DFT results

Q: What does DFT-PBEsol give for Co$_{2}$ZrSnH$_{6}$ [Amm2] (biaxially strained by -0.8% in the (001) plane)?
A: The unit-cell parameter a is 4.458 angstrom, the lattice constant b is 3.364 angstrom, the unit-cell edge length c is 11.17 angstrom, the calculated density is 6.619 g/cm^3, the mean nearest-neighbour distance is 1.714 angstrom and the shortest bond length from H to its first coordination sphere is 1.548 angstrom.

Q: What does DFT-r2SCAN give for In$_{5}$AlN$_{6}$ [P$\bar{4}$m2] (biaxially strained by +2.25% in the (001) plane)?
A: The unit-cell parameter a is 3.531 angstrom, the unit-cell edge length c is 14.29 angstrom, the calculated density is 6.386 g/cm^3, the mean nearest-neighbour distance is 2.115 angstrom, the shortest bond length from N to its first coordination sphere is 1.964 angstrom and the maximum distance from N to its first-shell neighbors is 2.171 angstrom.

Q: What does DFT-PBEsol give for W3MoSi8 [C2/m] (+1.5% biaxial strain in the (010) plane)?
A: The unit-cell parameter a is 9.172 angstrom, the lattice constant b is 9.010 angstrom, the unit-cell edge length c is 4.585 angstrom, the calculated density is 8.814 g/cm^3, the mean nearest-neighbour distance is 2.604 angstrom and the shortest bond length from Si to its first coordination sphere is 2.602 angstrom.

Task: estimate the DFT-PBEsol result for Cd$_{2}$SSe [P4/mmm] (biaxially strained by +2% in the (001) plane).
Answer: unit-cell parameter a 3.984 angstrom, unit-cell edge length c 5.451 angstrom, calculated density 6.447 g/cm^3, mean nearest-neighbour distance 2.726 angstrom, shortest bond length from Cd to its first coordination sphere 2.726 angstrom and maximum distance from Cd to its first-shell neighbors 2.817 angstrom